Calculated properties

We ran r²SCAN+rVV10 on rearranged bare monoclinic HfO2(001) after adsorption of 11.4 HBr/nm² (1.05 nm² cell) (remark: a rebuilt layer, which a real surface needn't reach) and found that its mean Bader charge of added H bonded to 1 O is 0.62 e and its ⟨d(H–O)⟩ for added H bonded to 1 O is 0.985 Å.
We ran scalar-relativistic r²SCAN on a pair of neutral N and Sn atoms in vacuum (lowest electronic state found, positive if the Sn end is positive) and found that its electric dipole moment μ(r = 0.15 Å) is -0.61 D, its electric dipole moment μ(r = 0.2 Å) is -0.61 D, its electric dipole moment μ(r = 0.25 Å) is -1.07 D, its electric dipole moment μ(r = 0.3 Å) is -1.40 D, its electric dipole moment μ(r = 0.35 Å) is -1.90 D and its electric dipole moment μ(r = 0.4 Å) is -2.65 D.
We ran GGA-PBEsol on aluminum-on-molybdenum-site plus molybdenum monovacancy pair in Al5 Mo1 (No. 167) (remark: the same calculation in r2SCAN missed its lab check on diffusion in compounds) and found that its Em in the basal plane is 3.73 eV, its basal-plane diffusion activation energy Q, E_f + Em, stoichiometric composition at 300 °C is 5.77 eV, its migration energy in the basal plane, referenced to the lowest-energy metastable state on the migration path is 3.59 eV, its activation energy for migration along [001] is 4.26 eV, its Q∥c (formation plus migration), stoichiometric crystal at 300 °C is 6.30 eV and its migration barrier along the c axis relative to the lowest metastable state on the path is 4.12 eV.
When anatase TiO2 with 1 Gd for Ti and 1 Ta for Ti in 8 formula units (lowest arrangement found, stress-free, space group P1, the ideal anatase cell's axes a ≤ b) is calculated with GGA-PBEsol (remark: the same calculation in PBEsol on the r2SCAN+rVV10 structure missed its lab check), the high-frequency dielectric constant along a is 6.12, the optical dielectric constant along the b axis is 5.92 and the ε∞ along c is 5.44.
When the gas-phase reaction HN(CH3)2 + Si(O)(OSiH3)2 → Si(OH)(OSiH3)2(N(CH3)2) (second reactant: a molecular model of a silanone, which is an Si=O; surface modeled: silica) is calculated with CCSD(T)//ωB97X-D3(BJ) (remark: not checked against measurements), the enthalpy change from reactants to products at 298 K is -258.4 kJ mol⁻¹.
We ran r²SCAN on an In atom (bonded to 5 O; 3.92 Å from the defect) at interstitial H (charge -1; as H on metal; nearest metals Ga at 1.7 Å, In at 1.9 Å, In at 3.0 Å, Ga at 3.0 Å and In at 3.2 Å) in amorphous oxide with a metal composition of In:Ga:Zn = 2:1:2 (remark: such values missed their lab check, which had only other elements; a learned potential made the glass; usually not the lowest form at this charge) and found that its C_Q(¹¹⁵In) is 260 MHz and its electric field gradient asymmetry parameter is 0.71.
When a missing N atom in sinoite (Si2N2O) (charge -2, spin 1/2, about C1 symmetry, nucleus: Si with 1 O at 1.63 Å and 3 N at 1.72 to 1.74 Å, 5.13 Å from the atom with the most spin) is calculated with DD-PBE0 on HSE06 geometries, the net unpaired spin inside the atomic Voronoi polyhedron is 0.010 electrons.
We ran r²SCAN+rVV10//rev-vdW-DF2 on loss of one Cl atom from adsorbed SiCl3N(CH3)2 to the surface, forming SiCl2N(CH3)2* and Cl*, on Si-terminated NbSi2(10-12) (remark: the same calculation in rev-vdW-DF2 missed its lab check) and found that its transition-state energy relative to the adsorbed reactant is 0.58 eV and its apparent activation barrier, referenced to the gas-phase reactant is -0.14 eV.
We ran transition-state theory on rev-vdW-DF2//r²SCAN+rVV10 on the reaction [C5H7O2]* + MoCl5 → Cl* + [C5H7O2]MoCl4* at a full inhibitor layer of acetylacetone (enol) (bound by Hacac → C5H7O2* + ½ H2; 3.3 per nm²) on bare Mo(110) slab (1.54 nm² cell, gas at 10 Pa) (remark: not checked against measurements; each molecule is taken to wait as the bound ion; from a constrained structure, not a true saddle; the adsorbed precursor is ionized, so this holds only at about one per cell; the product can fall back, so it assumes a further step that takes 1 s; with estimated vibrations) and found that its log10 of the net turnover frequency in s⁻¹ at 250 °C, neglecting competing reactions is -4.2, its log10 of the net turnover frequency in s⁻¹ at 400 °C, neglecting competing reactions is -6.1 and its log10 of the net turnover frequency in s⁻¹ at 550 °C, neglecting competing reactions is -7.6.
We ran RPBE on rescaled rev-vdW-DF2 geometries on Ni-terminated δ-Ni2Si(100) with O substituted for one Si atom 3.5 Å below the surface (axes b < a < c) (remark: the same calculation in rev-vdW-DF2 missed its lab check on pure metals; the clean slab may be magnetic) and found that its substitution energy ΔE_sub (O reservoir: H2O gas minus H2, Si reservoir: solid Si) is 4.24 eV.
We ran HSE06 on r²SCAN geometries on an O atom (neighbours Zn at 1.95 Å (which has 4 O), Zn at 2.02 Å (5 O), Zn at 2.11 Å (3 O), In at 2.36 Å (6 O); 3.53 Å from the defect) at an O vacancy holding one H (charge 0; as H on metal; the missing O was bonded to 1 Ga and 2 Zn; nearest metals Ga at 1.8 Å, Zn at 2.1 Å, Zn at 2.7 Å, Zn at 2.8 Å and Zn at 3.7 Å) in amorphous oxide with a metal composition of In:Ga:Zn = 1:1:2 (remark: not checked against measurements; a learned potential made the glass; it may ionize in a larger cell; this form is never the stable one in HSE06) and found that its ¹⁷O isotropic hyperfine coupling constant is -109 MHz, its smallest-magnitude principal value of the ¹⁷O hyperfine tensor is -98.0 MHz, its intermediate-magnitude ¹⁷O A-tensor principal component is -99.0 MHz and its ¹⁷O hyperfine principal value (largest in magnitude) is -130 MHz.
When the reaction SiMe3(NMe2) → SiMe3* + NMe2* (opening one of the surface's Si-O bonds; SiMe3(NMe2) = (dimethylamino)trimethylsilane) on alpha-cristobalite SiO2(101) with 4.9 surface OCH3 sites/nm² (1.63 nm² cell, gas at 10 Pa) is calculated with transition-state theory on r²SCAN+rVV10 (remark: this method missed its lab check on sticking probabilities; a lower path may exist; a lower, reacted state exists; with estimated vibrations), the log10 of the prefactor of the reaction from the adsorbed state in s⁻¹ at 250 °C is 8.8 and the log10 of the forward rate constant from the adsorbed state (s⁻¹) at 250 °C is -21.0.